Calculated properties

monoclinic Sr₂HfIrO₆ (space group C2/m)
functional: BEEF-vdW
mean density of states in a window of roughly ±0.4 eV centred on EF: 0.394 states/eV per atom
spin polarization near EF: -38.33 %
maximum atom-resolved spin moment: 0.601 μB

orthorhombic YSc₆Se₇S (space group Pmm2), distant dopant pair
functional: AM05
mean density of states in a window of roughly ±0.4 eV centred on EF: 0.451 states/eV per atom

L12 Fe3Pt (space group Pm-3m)
functional: HSE06
remark: doubtful: the cells may be in different spin or electronic states, so their differences needn't come from the stated change
mean density of states in a window of roughly ±0.4 eV centred on EF: 0.583 states/eV per atom
spin polarization near EF: -73.91 %

trigonal CsLiHgF₆ (space group P312), neutral Hᵢ center, periodic cell with 27 atoms
functional: HSE06
remark: doubtful: the cells may differ in a second way, such as a distortion that only some of them made, so their differences needn't come from the stated change
mean density of states in a window of roughly ±0.4 eV centred on EF: 0.282 states/eV per atom

Pt2Si (space group P31m), Pb substituting for Si (site 1 of 2), 1 in 9
functional: MS-B86bl
mean density of states in a window of roughly ±0.4 eV centred on EF: 0.193 states/eV per atom

tetragonal La₂CoCuC (space group P4/mmm), neutral Co_C center, periodic cell with 30 atoms
functional: GGA-PBEsol
mean density of states in a window of roughly ±0.4 eV centred on EF: 0.688 states/eV per atom

tetragonal CaSn₂Sb (space group P4/mmm), neutral Snᵢ center, periodic cell with 32 atoms
functional: HSE06
mean density of states in a window of roughly ±0.4 eV centred on EF: 0.358 states/eV per atom

rhombohedral InGa₄As₃Sb₂ (space group R3m)
functional: r²SCAN
mean density of states in a window of roughly ±0.4 eV centred on EF: 0.029 states/eV per atom

Ti3MoSi4 (space group Cmc21), neutral Mo vacancy, 32-atom cell
functional: r²SCAN
mean density of states in a window of roughly ±0.4 eV centred on EF: 0.466 states/eV per atom

tetragonal Cu₂InO₄ (space group I4₁/a), neutral Cu_In center, periodic cell with 28 atoms
functional: LDA
mean density of states in a window of roughly ±0.4 eV centred on EF: 0.454 states/eV per atom
spin polarization near EF: -0.75 %
total magnetization of the cell: 0.161 μB
maximum atom-resolved spin moment: 0.102 μB

Pt3In8Ga (space group Pm-3m)
functional: MS-PBEl
mean density of states in a window of roughly ±0.4 eV centred on EF: 0.331 states/eV per atom

tetragonal CsFe₂Sb₂ (space group I4/mmm)
functional: GGA-PBEsol
remark: doubtful: the cells may differ in a second way, such as a distortion that only some of them made, so their differences needn't come from the stated change
mean density of states in a window of roughly ±0.4 eV centred on EF: 0.598 states/eV per atom
spin polarization near EF: 17.02 %
maximum atom-resolved spin moment: 1.980 μB

trigonal Zr₂S₃ (space group P-31c), neutral Xeᵢ center, periodic cell with 40 atoms
functional: HSE06
mean density of states in a window of roughly ±0.4 eV centred on EF: 0.362 states/eV per atom

cubic WMn₂Si (space group Fm-3m), Ta_W center, on 1 of 8 sublattice sites
functional: HSE06
mean density of states in a window of roughly ±0.4 eV centred on EF: 0.417 states/eV per atom

triclinic Ca₃Cu₈Ga₃ (space group P-1), neutral Ga_Cu center (next to 3 Ca, 3 Cu and 4 Ga), periodic cell with 28 atoms
functional: HSE12
mean density of states in a window of roughly ±0.4 eV centred on EF: 0.304 states/eV per atom

cubic TaIrCu₄ (space group F-43m)
functional: GGA-PBEsol
mean density of states in a window of roughly ±0.4 eV centred on EF: 0.365 states/eV per atom

La5Pt2Sn (space group Fmmm)
functional: HSE06
mean density of states in a window of roughly ±0.4 eV centred on EF: 0.752 states/eV per atom

orthorhombic Sr₂Pd₄InAs₃ (space group C222), Pt_Pd center (site 1 of 3), on 1 of 12 sublattice sites
functional: r²SCAN
mean density of states in a window of roughly ±0.4 eV centred on EF: 0.509 states/eV per atom

Cr3Si-type Mo₃Al, Nb_Al center, on 1 of 8 sublattice sites
functional: LAK
mean density of states in a window of roughly ±0.4 eV centred on EF: 0.467 states/eV per atom

hexagonal La₅Pb₃Sb (space group P6₃/mcm)
functional: HSE06
mean density of states in a window of roughly ±0.4 eV centred on EF: 0.497 states/eV per atom

HfZr2B6 (space group P6/mmm), Ta substituting for Zr, 1 in 12
functional: r²SCAN
mean density of states in a window of roughly ±0.4 eV centred on EF: 0.114 states/eV per atom

W2AgCuAl8 (space group P312), Zr substituting for W (next to 9 Al and 3 Cu), 1 in 6
functional: r²SCAN
mean density of states in a window of roughly ±0.4 eV centred on EF: 0.488 states/eV per atom

orthorhombic Cr₃Ni₅ (space group Cmmm)
functional: vdW-DF-C09
remark: doubtful
mean density of states in a window of roughly ±0.4 eV centred on EF: 1.239 states/eV per atom
spin polarization near EF: 33.44 %
maximum atom-resolved spin moment: 1.489 μB

tetragonal La₂ZrRh₄Sb₃ (space group P-4m2), neutral V_Sb center (4-fold site), periodic cell with 30 atoms
functional: HSE06
mean density of states in a window of roughly ±0.4 eV centred on EF: 0.517 states/eV per atom